Computed values

Formula & System & Theory & Remark & Result \\
\hline
Al(N(CH$_3$)$_2$)2* + TiBr$_4$* → Al(N(CH$_3$)$_2$)2Br* + TiBr$_3$* on the Al-terminated Al$_3$Ti(110) surface & - & harmonic transition-state theory on RPBE//rev-vdW-DF2 & the program warned about an electronic state & log10 of the forward rate constant in s⁻¹ (200 °C, per site at unit coverages) 5.4; log10 of the forward rate constant in s⁻¹ (300 °C, per site at unit coverages) 6.6; log10 of the forward rate constant in s⁻¹ (400 °C, per site at unit coverages) 7.4; log10 of the backward rate constant in s⁻¹ (300 °C, per site at unit coverages) 6.4 \\
cleavage of Al(CH$_3$)$_3$Br* into Al(CH$_3$)$_2$Br* and CH$_3$* on γ-TiAl(110) terminated by Al & - & harmonic transition-state theory on RPBE//rev-vdW-DF2 & - & log10 of the forward rate constant in s⁻¹ (200 °C) 1.8; log10 of the forward rate constant in s⁻¹ (300 °C) 3.6; log10 of the forward rate constant in s⁻¹ (400 °C) 4.8; log10 of the backward rate constant in s⁻¹ (300 °C, per site at unit coverages) 0.8 \\
reaction Ru(CH2CHCHCH2)(PhEt)* + O* → Ru(PhEt)* + CH2CHCHCH2O* on Ru(10-15) & PhEt: ethylbenzene & harmonic transition-state theory on RPBE//rev-vdW-DF2 & only an estimate, as no saddle converged & log10 of the forward rate constant in s⁻¹ (200 °C, per site at unit coverages) 0.3; log10 of the forward rate constant in s⁻¹ (300 °C, per site at unit coverages) 2.4; log10 of the forward rate constant in s⁻¹ (400 °C, per site at unit coverages) 3.9; log10 of the backward rate constant in s⁻¹ (300 °C, per site at unit coverages) -2.7 \\
H atom transfer from adsorbed CH$_3$N(CH$_2$)CH$_3$ to the Al-terminated RuAl(100) surface, leaving CH$_3$N(CH$_2$)CH$_2$* & - & harmonic transition-state theory on RPBE//rev-vdW-DF2 & - & log10 of the forward rate constant in s⁻¹ (200 °C) -1.6; log10 of the forward rate constant in s⁻¹ (300 °C) 0.8; log10 of the forward rate constant in s⁻¹ (400 °C) 2.5; log10 of the backward rate constant in s⁻¹ (300 °C, per site at unit coverages) 1.3 \\